{"compound": "BaSrTe₂", "space_group": "R3̄m", "method": "GGA-PBEsol", "conduction-band effective mass [m0]": 0.34}
{"compound": "Ti5GeSi2", "space_group": "Ama2", "system": "Hf substituting for Ti (site 4 of 5), 1 in 20", "method": "HSE", "N(E) within ~0.4 eV of EF [states/eV per atom]": 0.407}
{"compound": "lanthanum indate", "space_group": "P2₁/m", "system": "(010)-oriented surface, 4.1 Å thin film", "method": "r2SCAN+SOC", "EA [eV]": 2.42}
{"compound": "LaScRhSi₂", "space_group": "I4̄m2", "system": "neutral Rh_Sc, relative to the pure elements, supercell of 25 atoms", "method": "SCAN+rVV10", "remark": "doubtful: it includes the strain energy of another functional's geometry", "ΔEf [eV]": -0.50}
{"compound": "Ti₂FePt₂CuAl₂", "space_group": "P4̄m2", "system": "Ag_Cu, 1 in every 4 substituted", "method": "GGA-PBEsol", "ΔE_sub [eV]": 0.58}
{"compound": "Pt2CuGa", "space_group": "I4/mmm", "system": "neutral Pt vacancy, 32-atom cell", "method": "HSEsol", "N(E) within ~0.4 eV of EF [states/eV per atom]": 0.214}
{"compound": "SrMg₄O₅", "space_group": "C2/m", "method": "GGA-PBEsol", "atomic volume [Å³ per atom]": 11.2}
{"compound": "Ti₄Nb₃VN₈", "space_group": "Cm", "system": "Mo_Ti (site 3 of 4), 1 in every 12 substituted", "method": "r2SCAN+SOC", "N(E) within ~0.4 eV of EF [states/eV per atom]": 0.432}